Simulation summary

Compound	Symmetry	Case	Theory	Result
Y2IrNi	P21/m	(010) surface, 8.1 Å film	r2SCAN meta-GGA	electronic DOS in a window of about ±0.2 eV centered on the Fermi energy 0.619 states/eV per atom
CsHF	C2/m, No. 12	-	DD-RSH-CAM	calculated width of the largest electronic gap close to EF 10.99 eV; calculated energy separation between the highest filled and lowest empty states 10.99 eV
Si₂CGe	Pmc2₁, No. 26	point defect Al_Si (site 1 of 4), 1 in 16	WC	electronic DOS in a window of about ±0.4 eV centered on the Fermi energy 0.117 states/eV per atom
TiCu3O4	Cm	-	DFT (PBEsol)	formation enthalpy -1.38 eV per atom